DFT results

a single Cu adatom at an A step (with a square microfacet) of Cu(111)
functional: PBEsol
remark: the same calculation in r2SCAN+rVV10 missed its lab check on barriers
upper-terrace diffusion barrier (hopping): 0.064 eV
diffusion barrier for hopping along the lower step edge: 0.355 eV
barrier for adatom descent by rolling over the step edge, from the upper-edge site: 0.627 eV
ES barrier for descent by hopping, E_saddle(step) − E_saddle(terrace): 0.552 eV
step-descent barrier by exchange, from the upper step edge: 0.438 eV
additional step-edge barrier for exchange descent, taken as descent saddle energy minus terrace saddle energy: 0.363 eV